DFT results

hydroxylated monoclinic HfO2(-111), with 2.3 terminal OH and 2.3 bridging OH per nm², surface Hf atom (bonded to 7 O; 1.8 Å below the adsorbate-free surface's top heavy atom) beside reacted tBuCOOH (split into C5H9O2 (on Hf) and H (on O)), coverage 0.76 per nm² by r2SCAN ΔSCF on r2SCAN+rVV10 geometries (remark: its lab check passed, but had no case like this; its calibration, in a metal, may not carry over; other products may be lower; less sure for a transition metal in a compound) -> BE(Hf 4f7/2) relative to E_vac of the surface prior to adsorption (single-line experimental calibration) 21.50 eV